ordered Ta₀.₅Nb₀.₅P (space group C2) by GGA-PBEsol => average nearest-neighbor distance around P (CN = 6) 2.519 angstrom